compound	symmetry	functional	DOS within ~0.4 eV of E<sub>F</sub> [states/eV per atom]
Y4Hf3ZrPb4	C2/m	optB88-vdW	1.167